Simulation summary

1. alpha-Al2O3 in R-3c, pair made of La at the Al position and Ca at the Al position, charge 0, spin 1/2, about C1 symmetry, nucleus: Al with 6 O at 1.86 to 1.99 Å, 1.86 Å from the atom with the most spin: r²SCAN on HSE06 geometries (remark: the sign means little, as η is near 1) aluminum-27 nuclear quadrupole coupling eQV_zz/h -2.86 MHz
2. wurtzite AlN in P63mc, Ta on Al's site, charge 0, spin 1, about C3v symmetry, nucleus: Al with 4 N at 1.87 to 1.91 Å, 3.31 Å from the atom with the most spin, mean of 3 alike: HSE06 (remark: the sign means little, as η is near 1) aluminum-27 nuclear quadrupole coupling eQV_zz/h 2.71 MHz, EFG asymmetry parameter η 0.91